When TlInO2(OH)2 (space group Pm) is calculated with r2SCAN+rVV10, the bulk modulus is 124 GPa.
We ran r2SCAN on orthorhombic TiGe (titanium germanide) (space group #63) and found that its net magnetic moment is 0.0 μB/atom.
We ran r2SCAN on the (110) cubic BaSrAlRuO6 surface (space group #216) and found that its work function is 4.9 eV.
When triclinic Cu2SeO6 (space group #2) is calculated with r2SCAN+rVV10, the net magnetic moment is 0.0 μB/atom.
We ran r2SCAN, harmonic on tetragonal Zn2Ti3O8 (zinc titanium oxide) (space group #81) and found that its lowest optical phonon at Γ (negative if imaginary) by r2SCAN is 89 cm⁻¹, its highest phonon at Γ without the LO shift by r2SCAN is 899 cm⁻¹, its lowest phonon among the waves that double the cell (negative if imaginary) by r2SCAN is 34 cm⁻¹, its most imaginary phonon (negative, or 0 if there is none) by r2SCAN is 0 cm⁻¹, its top of the phonon spectrum by r2SCAN is 931 cm⁻¹ and its mean phonon frequency by r2SCAN is 379 cm⁻¹.
When tetragonal LiGa2SbSe2 (space group #119) is calculated with r2SCAN+rVV10, the volume is 25 Å³/atom.
We ran r2SCAN on monoclinic Cu3InO3 (copper indium oxide) (space group #13) and found that its net magnetic moment is 0.0 μB/atom.
We ran r2SCAN on trigonal NiMnTi2N4 (nickel manganese titanium nitride) (space group #156) and found that its largest atomic moment is 3.43 μB, its magnetisation is 0.28 T, its size of the spin polarisation at Fermi level is 74 % and its lead of parallel spins over the best other order is -209 meV per magnetic atom.